Compound	System	Method	Remark	ΔBE(In 3d5/2) vs. the substrate peak [eV]	Initial-state In 3d5/2 chemical shift referenced to the substrate signal [eV]	Final-state (screening) contribution to the In 3d5/2 binding energy shift from the substrate line [eV]
In2O3(111) (bixbyite, hydroxylated, bridging OH: 3.4 nm⁻²)	surface In atom (bonded to 4 O, and to 2 F of the adsorbate; 1.7 Å below the adsorbate-free surface's top heavy atom) beside reacted MoF6 (split into F5MoO (with O from the slab, on In) and F (on In)), coverage 0.56 per nm²	r2SCAN ΔSCF on r2SCAN+rVV10 geometries	its lab check passed, but had no case like this; other products may be lower	0.69	0.50	0.19